First-principles data

When intermetallic ZrNi4Be8 (I4/mmm) is calculated with DFT-PBE, the magnetic moment is 0.0 μB per atom. We ran DFT-r2SCAN on Ti2CN (Pmmn) and found that its magnetic moment is 0.0 μB per atom. We ran DFT-r2SCAN on lithium zirconium telluride (LiZrTe2) (P-3m1) and found that its magnetic moment is 0.0 μB per atom. When stannous bromide (SnBr2) (Pnma) is calculated with r2SCAN+rVV10, the magnetic moment is 0.0 μB per atom. We ran DFT-HSE06 on LaCd2SbO6 (R3) and found that its magnetic moment is 0.0 μB per atom. We ran r2SCAN+rVV10 on intermetallic Ac4PbBi3 (R-3m) and found that its magnetic moment is 0.0 μB per atom. We ran DFT-PBEsol on Pd3Te4 (Pm-3m) and found that its magnetic moment is 0.0 μB per atom. We ran DFT-r2SCAN on C15 CaIr2 (Fd-3m) and found that its magnetic moment is 0.1 μB per atom. We ran DFT-HSE06 on SrCl2 (P4/nmm) and found that its magnetic moment is 0.0 μB per atom. We ran r2SCAN+rVV10 on half-Heusler LiMgAs and found that its magnetic moment is 0.0 μB per atom. We ran r2SCAN+rVV10 on lithium calcium nitride (LiCa3N) (P6_3/mmc) and found that its magnetic moment is 0.0 μB per atom. When radium zinc nitride (Ra2ZnN2) (I4/mmm) is calculated with r2SCAN+rVV10, the magnetic moment is 0.0 μB per atom. When W2B2Se5S (P3m1) is calculated with rev-vdW-DF2, the magnetic moment is 0.0 μB per atom. When intermetallic Li5Cd3 (P6_3/mcm) is calculated with r2SCAN+rVV10, the magnetic moment is 0.0 μB per atom. We ran DFT-r2SCAN on titanium platinum silicide (TiPtSi) (Pnma) and found that its magnetic moment is 0.0 μB per atom. When Na2SiTe4 (P-1) is calculated with DFT-r2SCAN, the magnetic moment is 0.0 μB per atom. We ran DFT-r2SCAN on KCu4AsS4 (P2_1) and found that its magnetic moment is 0.0 μB per atom. When zinc selenide (ZnSe9) (C2) is calculated with r2SCAN+rVV10, the magnetic moment is 0.0 μB per atom. When yttrium cobalt hydride (YCoH4) (Cmcm) is calculated with DFT-r2SCAN, the magnetic moment is 0.0 μB per atom. When intermetallic CaCuAl (P-6m2) is calculated with DFT-r2SCAN, the magnetic moment is 0.0 μB per atom. We ran DFT-r2SCAN on intermetallic Na2Tl (Cmcm) and found that its magnetic moment is 0.0 μB per atom. When LaSi2P6 (Cmc2_1) is calculated with r2SCAN+rVV10, the magnetic moment is 0.0 μB per atom. We ran DFT-r2SCAN on potassium copper selenide (KCu4Se3) (P4/mmm) and found that its magnetic moment is 0.0 μB per atom. We ran DFT-HSE06 on Ge4Te3S (R3m) and found that its magnetic moment is 0.0 μB per atom. When GePoO4 (I4_1/a) is calculated with DFT-r2SCAN, the magnetic moment is 0.0 μB per atom. When scandium palladium hydride (ScPd3H) (Pm-3m) is calculated with DFT-r2SCAN, the magnetic moment is 0.0 μB per atom. When PdAu2O4 (Cmmm) is calculated with DFT-PBEsol, the magnetic moment is 0.0 μB per atom. We ran DFT-r2SCAN on intermetallic TiRe2 (P-3m1) and found that its magnetic moment is 0.0 μB per atom. When intermetallic NbFeCo2 (P4/mmm) is calculated with DFT-PBE, the magnetic moment is 0.4 μB per atom. When SmCN2 (R-3m) is calculated with DFT-r2SCAN (remark: 4f moments left out), the magnetic moment is 0.0 μB per atom. When CuRhTe2 (P-3m1) is calculated with r2SCAN+rVV10, the magnetic moment is 0.0 μB per atom. We ran r2SCAN+rVV10 on BiSF (Pnma) and found that its magnetic moment is 0.0 μB per atom.